DFT results

When an In atom (neighbours O at 2.08, 2.10, 2.14 and 2.24 Å; nearest metal In at 3.26 Å; 2.17 Å from the defect) at an O vacancy (charge +1; the missing O was bonded to 2 In and 2 Zn; nearest metals In at 1.9 Å, In at 2.2 Å, Zn at 2.4 Å, Zn at 3.1 Å and Zn at 3.6 Å) in amorphous InGaZnO4 of low density (5.53 g/cm³) is calculated with LAK on r²SCAN geometries (remark: a learned potential made the glass; this form is never the stable one in HSE06), the atomic s spin population ρs in the PAW sphere is 0.034 electrons, the p-orbital spin population in the atom's PAW sphere is 0.017 electrons and the d contribution to the atomic spin moment inside the PAW sphere is 0.002 electrons.